Simulation summary

compound & space group & case & functional & result & expt. \\
\hline
monoclinic VLaO$_{3}$ & - & - & r2SCAN+U & highest phonon frequency ω$_{max}$ 678 cm^-1; centroid of the phonon DOS 319 cm^-1; Debye temperature Θ$_{D}$ based on the mean phonon frequency ⟨ω⟩ 612 K; width of the widest forbidden frequency range between phonon bands 67 cm^-1; zero-point vibrational energy (ZPVE) 59.3 meV atom⁻¹; c$_{V}$(298 K) 0.421 J g⁻¹ K⁻¹ & VLaO3 (Pnma): Debye temperature 235 K \\
rhombohedral SmNa$_{3}$Br$_{6}$ & #148 & T = 300 K & r2SCAN+rVV10 & upper cut-off frequency enclosing 50% of the integrated spectral thermal conductivity κ(ω) 25 cm^-1; upper cut-off frequency enclosing 90% of the integrated spectral thermal conductivity κ(ω) 62 cm^-1 & - \\
triclinic AgBaF$_{5}$ & #2 & p-type carriers & HSE06 with spin–orbit coupling & thermopower S with 1e+18 carriers/cm³ at 300 K 746 μV K⁻¹; thermopower S with 1e+19 carriers/cm³ at 300 K 547 μV K⁻¹; thermopower S with 1e+20 carriers/cm³ at 300 K 349 μV K⁻¹; thermopower S with 1e+21 carriers/cm³ at 300 K 152 μV K⁻¹ & - \\
tetragonal V$_{2}$O$_{5}$P & #141 & - & r²SCAN & P–O nearest-neighbor distance 1.53 angstrom; V–O nearest-neighbor distance 2.05 angstrom & - \\